ferroelectric orthorhombic zirconia, As_O, substitutional site 4a, first coordination shell 3 × Zr and 1 × O, average site-to-neighbour distance 2.23 Å
functional: G₀W₀@r2SCAN + r2SCAN relaxation energies
remark: the host's gap may be too narrow; not converged with the cell's size; not checked against measurements
(3+/1+) transition level above the valence band: 2.62 eV